- SnBi4S7 (P-3m1): r2SCAN+rVV10 lattice constant a 4.030 Å, lattice constant c 22.06 Å, density 6.312 g/cm³, mean distance to the nearest neighbour 2.786 Å
- Pb₄MgS₅ (R3̄m), -1% uniaxial deformation along [112̄0]: HSE06 calculated smallest direct gap 1.071 eV, energy relative to the unstrained cell 0.530 meV/atom, uniaxial stress, positive in tension -0.649 GPa
- Al₂Zn₂Ti₂Hf (C2/m), (001) plane strained biaxially by +2.25%, remaining dimensions unchanged: r2SCAN (remark: doubtful: the average over energy may be far from the value at the Fermi level itself, and can even change the other way) density of states within about 0.4 eV of the Fermi level 0.714 states/eV per atom
- Cr₃C₂ (Cmcm), +2.4% strain along [010], no Poisson relaxation: HSE06 density of states within about 0.2 eV of the Fermi level 0.406 states/eV per atom, energy relative to the unstrained cell 8.741 meV/atom, uniaxial stress, positive in tension 13.28 GPa